Calculated properties

With RPBE molecular dynamics, we obtain for one impact of a neutral 35 eV Ar atom on GaN(0001) carrying 3 Cl per 4 outermost Ga (incident along the surface normal, on a trajectory passing 1.42 Å from the Cl atom 1.8 Å above the top and 0.16 Å from the Ga atom 0.1 Å below the top, substrate at 0 K) (remark: not checked against measurements; one trajectory, not a mean) a number of unrestored bonds in the slab between the remaining atoms, after relaxing of 6 and a number of new slab bonds among the atoms that stay, after relaxing of 6.
With HSE06 on r²SCAN geometries, we obtain for an O atom (bonded to 3 In and 1 Zn; 3.85 Å from the defect) at interstitial H (charge -1; as H on metal; nearest metals In at 1.8 Å, In at 2.2 Å, In at 2.8 Å, In at 3.0 Å and In at 3.3 Å) in non-crystalline In-Zn oxide of metal composition In:Zn = 5:1 (remark: such values missed their lab check; a learned potential made the glass; the structure isn't a minimum in HSE06; usually not the lowest form at this charge) a ¹⁷O quadrupole coupling C_Q (eQV_zz/h) of 1.75 MHz.
With RPBE//rev-vdW-DF2, we obtain for cyclo[CH2CH2CH2CHCH](ads) on Ir(100) (remark: the same calculation in rev-vdW-DF2 missed its lab check on binding energies) a harmonic Gibbs free energy of adsorption at 10 Pa and 200 °C of 0.77 eV, a harmonic Gibbs free energy of adsorption at 10 Pa and 300 °C of 1.05 eV and a harmonic Gibbs free energy of adsorption at 10 Pa and 400 °C of 1.32 eV.
With HSE06 + transition-state theory with r²SCAN prefactors, we obtain for an O vacancy in amorphous In-Ga-Zn oxide (In:Ga:Zn = 3:1:1) (mean over samples) (remark: a learned potential made the glass; not checked against measurements) a log10 of the defect diffusion coefficient in cm²/s for charge state +2 at 100 °C of -19.7.
Calculations on an ordered substitutional alloy with As occupying 1/16 of the W sites in W (Im-3m) (charge-neutral W15As cell with Pm-3m symmetry, uniaxial tensile loading along [100], all other stress components relaxed to zero) with r2SCAN meta-GGA yield an ε_trans along [010] at ε_axial = +1% of -0.3 %, an ε_trans along [010] at ε_axial = +2.5% of -0.8 %, an ε_trans along [010] at ε_axial = +5% of -1.5 %, an ε_trans along [010] at ε_axial = +7.5% of -2.3 %, an ε_trans along [010] at ε_axial = +10% of -3.1 % and an ε_trans along [010] at ε_axial = +12.5% of -3.9 %.
Calculations on an O atom (neighbours Ga at 1.79 Å (which has 4 O), Zn at 2.02 Å (4 O), In at 2.10 Å (6 O)) in low-density amorphous structure of InGaZnO4 at 5.53 grams per cubic centimetre (undefected host, quenched structure no. 8, broadening width 1 eV, energies corrected to reproduce the experimental peak in ZnO) with r²SCAN with a full core hole (remark: such values missed their lab check; a learned potential made the glass) yield an oxygen K-edge XAS onset (0.25 Mb cross-section threshold) of 532.14 eV, a center of gravity of the O K-edge absorption from 528 to 548 eV of 538.53 eV, an oxygen K-edge absorption peak energy (1st of 3 peaks) of 534.2 eV, an energy position of oxygen K-edge XANES peak 2 of 3 of 539.0 eV and an energy position of peak 3 of 3 in the O K-edge absorption spectrum of 545.6 eV.
Calculations on a freestanding (10-11) thin film (t = 0.41 nm) of VSi2 (P6222) (9-atomic-layer slab with two Si-terminated surfaces, each cleaved 0.60 Å above the underlying Si layer) with r2SCAN meta-GGA (remark: magnetic here, unlike the bulk, perhaps spuriously) yield a separation of atomic planes 1 and 2 from the top after relaxation of 0.130 Å, a separation of atomic planes 2 and 3 from the top after relaxation of 0.524 Å and a separation of atomic planes 3 and 4 from the top after relaxation of 0.285 Å.
Calculations on a single Ta adatom at an A step (with a square microfacet) of Zr(0001) with DFT (PBEsol) (remark: the same calculation in r2SCAN+rVV10 missed its lab check on metal adatoms; one such structure, met by chance) yield an adsorption energy from the isolated gas-phase atom, surface-incorporated or rearranged configuration of -7.924 eV.
Calculations on the transition structure for the gas-phase insertion reaction between VOCl3 and SiF2 to give VO(SiClF2)Cl2 (singlet pathway) with ωB97X-D3(BJ) yield an imaginary frequency ν‡ (absolute value) of 111 cm-1 and a net Hirshfeld charge on the first reactant moiety of 0.03 e.
Calculations on decohesion at a (111) layer of iridium atoms substituting for rhodium in Rh (Fm-3m) (Ir in the uncleaved crystal, Ir areal density 4.0 nm⁻², i.e. 1 per 4 primitive 2D cells, uncharged cell, interlayer spacing 2.19 Å at the cut) with r2SCAN meta-GGA yield a QTAIM atomic charge q(Ir) of -0.15 e and a shortest Ir-Rh interatomic distance of 2.687 Å.
Calculations on an m-HfO2 (-101) slab in vacuum (P21/c, 8 cation layers) (surface loading of 5 H2O for every 35 Å² of each face) with r²SCAN+rVV10 (remark: not checked against measurements) yield a percent change in the distance between cation planes 1 and 2 with respect to the bulk (counting inward from each surface and averaging the two) of -4.6 %, a percent change in the distance between cation planes 2 and 3 with respect to the bulk (counting inward from each surface and averaging the two) of 2.5 %, a percent change in the distance between cation planes 3 and 4 with respect to the bulk (counting inward from each surface and averaging the two) of 0.3 % and a percent change in the distance between cation planes 4 and 5 with respect to the bulk (counting inward from each surface and averaging the two) of -0.3 %.
With HSE06 hybrid DFT, we obtain for Ge at the As position (Ge(As)) in Ga7AlAs8 (F-43m) (ordered alloy, 16e site, 4 Ga neighbours at a mean 2.46 Å, pure elements as reservoirs) (remark: not checked against measurements) a defect formation energy E^f for a mid-gap Fermi level of 1.16 eV, a ground-state defect charge for EF − EV = Eg/2 of -1 e, a defect formation energy ΔHD,q (q = 0, EF = EV) of 1.73 eV and a defect formation energy ΔHD,q (q = -1, EF = EV) of 1.91 eV.
Calculations on an In atom (bonded to 5 O at 2.01 to 2.19 Å) in non-crystalline In-Ga oxide of metal composition In:Ga = 3:1 (defect-free, melt-quenched sample 7) with r²SCAN with semicore states (remark: such values missed their lab check, which had only other elements; a learned potential made the glass) yield an indium-115 quadrupolar coupling C_Q of -92 MHz.
Calculations on an N atom (in C12H30HfN3; bonded to 2 C and Hf; one of 3 alike) of reacted Hf(NEt2)4 (split into C12H30HfN3 (on O) and C4H10N (on Mo)) on Mo(110)-(2×1) with 0.5 ML of O in threefold hollow sites (surface coverage 0.55 nm⁻²) with r²SCAN ΔSCF on r²SCAN+rVV10 geometries (remark: not checked against measurements; other products may be lower) yield a core-level N 1s binding-energy shift (relative to N bonded to 2 C and Hf in gaseous Hf(NEt2)4, after adding the adsorbate-free surface's work function) of -0.02 eV, an initial-state part of the N 1s shift (relative to N bonded to 2 C and Hf in gaseous Hf(NEt2)4, after adding the adsorbate-free surface's work function) of 1.56 eV and a final-state (screening) part of the N 1s shift (relative to N bonded to 2 C and Hf in gaseous Hf(NEt2)4, after adding the adsorbate-free surface's work function) of -1.58 eV.
Calculations on Ag migration by the vacancy mechanism in NiSi2 (Fm-3m) (starting from Ag on Ni's site and a vacancy of Ni, whose lowest pair has Ag moved to Si's site) with PBEsol on r²SCAN geometries (remark: not checked against measurements; the host rearranges differently round the pair and the lone vacancy) yield a solute–vacancy binding energy (positive = attractive) of 0.85 eV.
With r2SCAN meta-GGA, we obtain for an H atom (of a hydroxyl; nearest O at 0.971 and 2.44 Å; its O has Ga at 1.89 Å (which has 4 O), Ga at 2.11 Å (5 O)) at interstitial H (charge +1; as a hydroxyl; nearest metals Ga at 2.4 Å, Ga at 2.5 Å, Ga at 3.2 Å, Ga at 3.2 Å and In at 3.5 Å) in amorphous 2:3:1 indium-gallium-zinc oxide (remark: such values missed their lab check, which had only other elements; a learned potential made the glass; includes a lasting rearrangement of the glass) a quadrupolar coupling C_Q(²H) of 0.283 MHz and an asymmetry ηQ of the quadrupole coupling tensor of 0.04.
With HSE06 hybrid DFT, we obtain for Ir at the Zn position (Ir(Zn)) in ZnTe (remark: spin-orbit coupling matters here, and is left out; less sure for a partly filled d or f shell) a (0/+1) charge transition level above the VBM of 0.31 eV, a (0/+1) charge transition level below the CBM of 2.01 eV, a (-1/0) charge transition level above the VBM of 1.33 eV and a (-1/0) charge transition level below the CBM of 0.99 eV.
Calculations on Au at the Ti position (Au(Ti)) in rutile TiO2 (P42/mnm) (charge +1, atom: Au with 6 O at 1.98 to 2.00 Å, part of the defect) with r2SCAN meta-GGA yield a ground-state partial charge on gold from Bader analysis of 1.70 e.
With r2SCAN meta-GGA, we obtain for a Zn atom (bonded to 3 O; to 4 O without the defect; 2.29 Å from the defect) at an O vacancy (charge 0; the missing O was bonded to 1 Ga and 3 Zn; nearest metals Zn at 1.2 Å, Ga at 1.9 Å, Zn at 2.3 Å, Zn at 2.6 Å and Zn at 3.6 Å) in amorphous 2:1:2 indium-gallium-zinc oxide (remark: such values missed their lab check; a learned potential made the glass) a ⁶⁷Zn quadrupolar coupling constant C_Q of 39.6 MHz and an asymmetry ηQ of the quadrupole coupling tensor of 0.52.
Calculations on gaseous CdBr (name: cadmium monobromide) with binary-encounter-Bethe (BEB) theory on G0W0 levels//ωB97X-D3(BJ) (remark: not checked against measurements) yield an electron energy at the peak of the ionisation cross section of 62 eV.
Calculations on a freestanding (10-10) thin film (t = 0.84 nm) of MoP (P-6m2) (asymmetric slab of 6 atomic layers, ordered O adlayer of 9.7 atoms/nm² on the P-terminated top surface, T = 300 K, transport along [1-210]) with RPBE on rescaled r²SCAN geometries (remark: not checked against measurements; very sensitive to the Fermi level) yield a G_ball/W of 5.65 G₀/nm, a ballistic electrical conductance divided by cross-section area of 0.518 ×10¹⁵ S/m², a ballistic conductance per area normalized to the bulk value of 0.857, an electrical conductivity normalized to the bulk value for the same constant relaxation time of 0.580 and a ballistic conductance normalised by that of the bare film for the same transport direction of 0.735.
Calculations on an O atom (bonded to 2 In and 2 Zn; 3.06 Å from the defect) at an O vacancy with one H 3.6 Å away (charge -1; as H on metal; the missing O was bonded to 1 In, 2 Ga and 1 Zn; the metals nearest to the vacant site are Ga at 1.3 Å, In at 1.7 Å, Zn at 2.7 Å, Ga at 3.1 Å and Zn at 3.3 Å) in amorphous 2:1:3 indium-gallium-zinc oxide with LAK on r²SCAN geometries (remark: such values missed their lab check; a learned potential made the glass; metals trap two of the electrons, and in HSE06 such forms are almost never as stable as charge +1; the sign means little, as η is near 1) yield a ¹⁷O quadrupole coupling C_Q (eQV_zz/h) of -1.94 MHz.
With optB86b-vdW on r²SCAN geometries, we obtain for platinum impurity atoms dissolved in TaN (P-62m) (chemical-potential range limited by precipitation of the pure elements or by vacancies forming spontaneously, without other compounds as competing phases) (remark: the same calculation in r2SCAN missed its lab check; may not be converged with the cell's size; this route is in doubt) an equilibrium activation energy for diffusion by the Ta vacancy mechanism, relative to its most stable site (Ta-rich limit) of 6.36 eV and an activation energy for Ta-vacancy-mediated diffusion at equilibrium under N-rich conditions, referenced to the most stable site of 3.68 eV.
Calculations on Ca at the Al position (Ca(Al)) in cubic AlP with r²SCAN with HSE06 band edges + a polaron self-interaction correction (remark: may be too deep; a charge may not be stable; this method missed its lab check) yield a (-1/0) charge transition level above the VBM of 0.78 eV and a (-1/0) charge transition level below the CBM of 1.50 eV.